| Compound | Space group | Case | Functional | Remark | Result |
|---|---|---|---|---|---|
| Rb$_{2}$RhCo$_{2}$S$_{4}$ | Fmmm, #69 | - | DFT-HSE06 | - | calculated bandgap 1.6 eV |
| selenium disulfide (SeS$_{2}$) | P1, #1 | Te substitutional on Se (site 1 of 2), 1 in 12 | TM | doubtful: it includes the strain energy of another functional's geometry | substitution energy -0.1 eV |
| In$_{2}$Al$_{5}$P$_{2}$As$_{5}$ | R3m, #160 | - | PET-MAD-S 1.6 (machine-learned potential) | - | elastic stiffness constant C$_{44}$ 31.41 GPa; Hill-averaged Poisson ratio 0.270; calculated Vickers hardness (empirical relation) 5.494 GPa |
| Rb$_{2}$PtH$_{4}$ | P4$_{2}$/mnm, #136 | neutral Rb vacancy, 56-atom cell | DSH | - | calculated largest spacing between adjacent energy levels near the Fermi level 4.711 eV; calculated HOMO-LUMO energy gap ΔE$_{HL}$ 1.016 eV; net spin magnetisation per cell 1 Bohr magnetons; largest atomic spin magnetic moment 0.127 Bohr magnetons |
| cubic Mo$_{4}$GaSe$_{8}$ | - | Fe substitutional on Ga, 1 in 4 | DFT-r2SCAN | - | density of states within about 0.4 eV of the Fermi energy 0.454 states/eV per atom; near-E$_{F}$ spin polarization -15.78 %; net spin magnetisation per cell 8.966 Bohr magnetons; largest atomic spin magnetic moment 3.642 Bohr magnetons |
| K$_{2}$MgZrSe$_{3}$S | Pm, #6 | - | DFT-PBEsol | - | volume per atom 25 Å³ per atom |
| CaNiSnGe$_{2}$ | Fmm2, #42 | - | BLYP | - | density of states within about 0.4 eV of the Fermi energy 0.378 states/eV per atom |
| Rb2PdF3Br | Amm2 | (110) surface, 7.2 Å film | DFT-r2SCAN | doubtful: the cells may differ in a second way, such as a distortion that only some of them made, so their differences needn't come from the stated change | calculated bandgap 2.0 eV |
| full-Heusler ScAu$_{2}$Al(110) slab | - | 11.5 Å film | DFT-HSE06 | - | density of states within about 0.2 eV of the Fermi energy 0.389 states/eV per atom |
| Sn$_{5}$As$_{4}$P(100) slab | I4/mmm, #139 | 4.0 Å film | DFT-r2SCAN | doubtful | density of states within about 0.2 eV of the Fermi energy 0.486 states/eV per atom |
| Pt2Si | P31m | Sn substituting for Pt (11-fold site), 1 in 18 | DFT-r2SCAN | - | density of states within about 0.4 eV of the Fermi energy 0.244 states/eV per atom |
| Sc$_{5}$SnBi$_{4}$(110) slab | I4/m, #87 | 19.8 Å film | DFT-r2SCAN | - | mean NN distance 2.932 Å; distance between the top and bottom atomic planes of the slab 19.09 Å; shortest interatomic distance 2.828 Å |